First-principles data

In4Se3S (Cm), sheet, 1 layer; r²SCAN+D3(BJ) (remark: doubtful); electron affinity (EA): 4.20 eV